Computed values

According to PBEsol on r²SCAN geometries, dissolved Mn in cubic ruthenium monosilicide [#221] (rich limits from the elemental reference phases or the onset of spontaneous vacancy formation, neglecting secondary compound phases) (remark: the same calculation in r2SCAN missed its lab check; this route is in doubt) has a Q (V_Ru mechanism, equilibrium, Ru-rich, from the most stable site) of 5.88 eV and an equilibrium activation energy for diffusion by the Ru vacancy mechanism, relative to its most stable site (Si-rich limit) of 4.96 eV.